reaction Ru(Me-amd)2(CO)2* → Ru(CH3NC(CH3)NCH2)(Me-amd)(CO)2* + H* on Ru(0001) precovered with 5.0 H per nm², 1.59 nm² cell, Me-amd: N,N'-dimethylacetamidinate / harmonic transition-state theory on RPBE//rev-vdW-DF2 (remark: the search may have missed a lower arrangement of the layer; may be too fast, as any rise to the separated fragments isn't counted) / log10 of the forward rate constant in s⁻¹ (200 °C) 7.6 / log10 of the forward rate constant in s⁻¹ (300 °C) 8.7 / log10 of the forward rate constant in s⁻¹ (400 °C) 9.4 / log10 of the reaction probability per collision from the gas (300 °C, if the layer doesn't block it) -14.6
Mo(acac)3(ad) → Mo(CH3C(O)CC(CH3)O)(acac)2(ad) + H(ad) at the molybdenum (110) surface, acac: acetylacetonate / harmonic transition-state theory on rev-vdW-DF2 (remark: this method missed its lab check on barriers) / log10 of the forward rate constant in s⁻¹ (200 °C) 7.8 / log10 of the forward rate constant in s⁻¹ (300 °C) 8.9 / log10 of the forward rate constant in s⁻¹ (400 °C) 9.7 / log10 of the backward rate constant in s⁻¹ (300 °C, per site at unit coverages) 4.9 / log10 of the reaction probability per collision from the gas (300 °C) 0.0
the reaction IrCp(CO)2* + O* → Ir(CO)2* + cyclo[CH(O)CHCHCHCH]* on Ir(211) / harmonic transition-state theory on RPBE//rev-vdW-DF2 (remark: a pose with a barely broken bond is lower; a much lower path may exist; only an estimate, as no saddle converged) / log10 of the forward rate constant in s⁻¹ (200 °C, per site at unit coverages) -15.5 / log10 of the forward rate constant in s⁻¹ (300 °C, per site at unit coverages) -10.6 / log10 of the forward rate constant in s⁻¹ (400 °C, per site at unit coverages) -7.1
Rh(CH3)(CO)2(a) → Rh(CO)2(a) + CH3(a) on the rhodium (111) surface / harmonic transition-state theory on optB88-vdW//rev-vdW-DF2 (remark: the same calculation in rev-vdW-DF2 missed its lab check on barriers) / log10 of the forward rate constant in s⁻¹ (200 °C) 9.6 / log10 of the forward rate constant in s⁻¹ (300 °C) 10.1 / log10 of the forward rate constant in s⁻¹ (400 °C) 10.5 / log10 of the backward rate constant in s⁻¹ (300 °C, per site at unit coverages) 10.1